DFT-r2SCAN run on W2MoSi6 [Immm], (001) slab, 9.7 Å thick film (remark: doubtful: it includes the strain energy of another functional's geometry) finished: surface energy = 2.9 J/m2
DFT-PBE run on carbon (C) [Fd-3m], (111) slab, slab thickness 6.2 Å, H-passivated finished: ionization potential = 3.9 eV